First-principles data

| formula | system | theory | remark | result |
|---|---|---|---|---|
| non-crystalline In–Ga–Zn oxide with [In]:[Ga]:[Zn] = 2:1:1 | O atom (of those within 4 Å) whose 1s level changes most at interstitial H (charge -1) | LAK ΔSCF on r2SCAN geometries | not checked against measurements; a learned potential made the glass; without the cell's charged background, about 0.2 eV higher per unit of positive charge; some sites aren't minima in HSE06; some sites include a lasting rearrangement of the glass; most sites probably have a lower form | core-level O 1s binding-energy shift (relative to its element's mean in the defect-free film, mean over 32 sites) -0.40 eV; core-level O 1s binding-energy shift (relative to its element's mean in the defect-free film, lowest of 32 sites) -0.99 eV; core-level O 1s binding-energy shift (relative to its element's mean in the defect-free film, highest of 32 sites) 0.54 eV; core-level O 1s binding-energy shift (relative to its element's mean in the defect-free film, mean over the 6 sites where it's bonded to 2 In and 1 Zn) -0.74 eV |
| amorphous HfO₂ film on amorphous Al₂O₃ | O atom (bonded to 3 Al at 1.76 to 1.83 Å; 2.5 Å from the defect's centre; 3.8 Å into the amorphous Al2O3 from the other interface) at an O vacancy (charge +2; 5.1 Å into the amorphous Al2O3 from the interface) in a stack | PBEsol ΔSCF on HSE06 geometries | atoms' shifts narrowly missed their lab check; one small model of the interface; includes a wider rearrangement of the stack | core-level O 1s binding-energy shift (relative to the same atom without the defect) 0.56 eV; initial-state part of the O 1s shift (relative to the same atom without the defect) 0.56 eV; final-state (screening) part of the O 1s shift (relative to the same atom without the defect) 0.00 eV |
| a-Ga-Zn-O (cation ratio Ga:Zn = 2:1) | O atom (neighbours Ga at 1.84 Å (which has 5 O), Ga at 1.86 Å (4 O), Ga at 1.96 Å (3 O); 2.85 Å from the defect) at an O vacancy (charge 0; the missing O was bonded to 3 Ga; nearest metals Ga at 1.5 Å, Ga at 1.9 Å, Ga at 2.2 Å, Ga at 3.1 Å and Zn at 3.4 Å) | r2SCAN ΔSCF | not checked against measurements; a learned potential made the glass; includes a lasting rearrangement of the glass | core-level O 1s binding-energy shift (relative to its element's mean in the defect-free film) 0.06 eV |
| a-HfO₂ (6.7 F/nm²) | O atom (in CHO2; bonded to C, and to Hf of the surface; one of 2 alike) of reacted HCOOH (split into CHO2 (on Hf) and H (on O)), coverage = 0.84/nm2 | HSE06 ΔSCF on r2SCAN+rVV10 geometries | not checked against measurements; one small patch, and a learned potential made the glass; the surface is metastable, as it has a lower form; other products may be lower | core-level O 1s binding-energy shift (relative to O bonded to C in gaseous HCOOH) -1.44 eV |
| amorphous In-Ga-Zn oxide (In:Ga:Zn = 5:1:6) | O atom (neighbours Zn at 1.98 Å (which has 4 O), Zn at 1.98 Å (4 O), Zn at 2.07 Å (4 O), In at 2.17 Å (5 O); 2.45 Å from the defect) at an O vacancy holding one H (charge +1; as H on metal; the missing O was bonded to 2 In and 2 Zn; nearest metals In at 1.8 Å, In at 2.1 Å, Zn at 2.4 Å, Zn at 2.7 Å and Zn at 2.9 Å) | HSE06 ΔSCF on r2SCAN geometries | not checked against measurements; a learned potential made the glass; includes a lasting rearrangement of the glass; without the cell's charged background, about 0.2 eV higher per unit of positive charge | core-level O 1s binding-energy shift (relative to its element's mean in the defect-free film) 0.78 eV |
| a-In-Zn-O (cation ratio In:Zn = 2:1) | O atom (neighbours In at 2.07 Å (which has 5 O), In at 2.13 Å (5 O), In at 2.15 Å (6 O)), non-defective cell, melt-quench realization 3 | HSE06 ΔSCF on r2SCAN geometries | not checked against measurements; a learned potential made the glass | core-level O 1s binding-energy shift (relative to its element's mean in the defect-free film) -0.25 eV |
| bixbyite Y₂O₃ | Ca(Y), charge -1, on the Y site with 6 O at 2.28 Å, atom: O with 3 Y at 2.21 to 2.30 Å and 1 Ca at 2.37 Å, 2.4 Å from the defect | r2SCAN ΔSCF | such values missed their lab check | core-level O 1s binding-energy shift (relative to the perfect crystal) -0.55 eV; initial-state part of the O 1s shift (relative to the perfect crystal) -0.56 eV; final-state (screening) part of the O 1s shift (relative to the perfect crystal) 0.01 eV |
| non-crystalline In–Ga–Zn oxide with [In]:[Ga]:[Zn] = 1:2:1 | O atom (of those within 4 Å) whose 1s level changes most at an O vacancy (charge +2) | HSE06 ΔSCF on r2SCAN geometries | not checked against measurements; a learned potential made the glass; without the cell's charged background, about 0.2 eV higher per unit of positive charge; some sites aren't minima in HSE06; some sites include a lasting rearrangement of the glass | core-level O 1s binding-energy shift (relative to its element's mean in the defect-free film, mean over the 3 sites where it's bonded to 2 In and 1 Ga) -0.21 eV; core-level O 1s binding-energy shift (relative to its element's mean in the defect-free film, mean over the 3 sites where it's bonded to 1 In and 2 Ga) 0.43 eV; core-level O 1s binding-energy shift (relative to its element's mean in the defect-free film, mean over the 4 sites where it's bonded to 1 In, 2 Ga and 1 Zn) 0.92 eV |
| amorphous In-Ga-Zn oxide (In:Ga:Zn = 2:1:3) | O atom (of a hydroxyl; neighbours Zn at 2.06 Å (which has 4 O), In at 2.28 Å (5 O), In at 2.38 Å (5 O); H at 0.981 Å; 0.98 Å from the defect) at interstitial H (charge +1; as a hydroxyl; nearest metals Zn at 2.4 Å, In at 2.7 Å, In at 2.7 Å, Zn at 2.9 Å and Zn at 3.0 Å) | HSE06 ΔSCF on r2SCAN geometries | a learned potential made the glass; without the cell's charged background, about 0.2 eV higher per unit of positive charge | core-level O 1s binding-energy shift (relative to its element's mean in the defect-free film) 1.53 eV |
| W(110)/a-HfO₂/W(110) MIM structure with 6.2 added oxygen atoms per nm² | O atom (bonded to 4 Hf at 2.08 to 2.50 Å; 2.6 Å from the defect's centre; 3.7 Å into the amorphous HfO2 from the electrode's outer plane) at interstitial O (1.4 Å outside the electrode's outer plane) in a stack | r2SCAN ΔSCF | atoms' shifts narrowly missed their lab check; one small model of the interface; the stack has a lower, rebuilt form; the shift's zero is unsure by a few tenths of an eV | core-level O 1s binding-energy shift (relative to the mean line 3 to 5.5 Å from the metal in the amorphous HfO2 without the defect) 0.24 eV |
| HfO₂-covered Si(001) | O atom (bonded to 3 Hf at 2.04 to 2.07 Å; 2.6 Å from the defect's centre; 3.6 Å into the amorphous HfO2 from the interface) at an O vacancy (charge 0; 5.3 Å into the amorphous HfO2 from the interface) in a stack | r2SCAN ΔSCF on HSE06 geometries | atoms' shifts narrowly missed their lab check; one small model of the interface | core-level O 1s binding-energy shift (relative to the same atom without the defect) 0.05 eV |
| am-Ga₂O₃ | O atom (neighbours Ga at 1.78 Å (which has 4 O), Ga at 1.86 Å (4 O), Ga at 2.10 Å (5 O); 2.37 Å from the defect) at an O vacancy holding one H (charge +1; as H on metal; the missing O was bonded to 3 Ga; nearest metals Ga at 1.9 Å, Ga at 2.2 Å, Ga at 2.2 Å, Ga at 3.2 Å and Ga at 3.4 Å) | LAK ΔSCF on r2SCAN geometries | not checked against measurements; a learned potential made the glass; without the cell's charged background, about 0.2 eV higher per unit of positive charge | core-level O 1s binding-energy shift (relative to its element's mean in the defect-free film) 0.25 eV |
| amorphous Al₂O₃ film on amorphous InGaZnO₄ | O atom (bonded to 1 Ga at 1.89 Å, 2 Zn at 2.05 to 2.06 Å and 1 In at 2.29 Å; 2.5 Å from the defect's centre; 5.7 Å into the amorphous InGaZnO4 from the other interface) at an O vacancy (charge 0; 6.4 Å into the amorphous InGaZnO4 from the interface) in a stack | HSE06 ΔSCF | atoms' shifts narrowly missed their lab check; one small model of the interface | core-level O 1s binding-energy shift (relative to the mean line inside the amorphous InGaZnO4 without the defect) 0.03 eV |
| α-cristobalite SiO2(101) with 4.9 single silanols per nm² | O atom (in C2H6O2Sb; bonded to C and Sb; accepting an H bond from O) of the adsorbed product of the step O-Sb(OEt)2* + H2O → O-Sb(OH)(OEt)* + EtOH (earlier: Sb(OEt)3 binds at O-H and loses OEt as EtOH), coverage 0.61 per nm² | r2SCAN ΔSCF on r2SCAN+rVV10 geometries | not checked against measurements; the product may have lower forms; less sure, as electrons probably drifted into a level that the hole pulls down | core-level O 1s binding-energy shift (relative to O bonded to C and Sb in gaseous Sb(OEt)3) 0.67 eV; final-state (screening) part of the O 1s shift (relative to O bonded to C and Sb in gaseous Sb(OEt)3) -0.62 eV |
| a-In-Zn-O (cation ratio In:Zn = 1:1) | O atom (neighbours Zn at 1.95 Å (which has 4 O), In at 2.10 Å (6 O), In at 2.12 Å (6 O), Zn at 2.34 Å (5 O)), non-defective cell, melt-quench realization 5 | r2SCAN ΔSCF | not checked against measurements; a learned potential made the glass | core-level O 1s binding-energy shift (relative to its element's mean in the defect-free film) -0.09 eV |
| W(110)/a-Al₂O₃/W(110) MIM structure with 6.2 added oxygen atoms per nm² | O atom (bonded to 1 Si at 1.66 Å and 3 Al at 1.96 to 2.05 Å; bonded to the added Si; 3.2 Å into the amorphous Al2O3 from the electrode's outer plane) at Si on Al's site (3.1 Å into the amorphous Al2O3 from the electrode's outer plane) in a stack | PBEsol ΔSCF on r2SCAN geometries | atoms' shifts narrowly missed their lab check; one small model of the interface; the stack has a lower, rebuilt form; includes a wider rearrangement of the stack; the shift's zero is unsure by a few tenths of an eV | core-level O 1s binding-energy shift (relative to the mean line 3 to 5.5 Å from the metal in the amorphous Al2O3 without the defect) 1.06 eV; initial-state part of the O 1s shift (relative to the mean line 3 to 5.5 Å from the metal in the amorphous Al2O3 without the defect) 1.34 eV; final-state (screening) part of the O 1s shift (relative to the mean line 3 to 5.5 Å from the metal in the amorphous Al2O3 without the defect) -0.28 eV |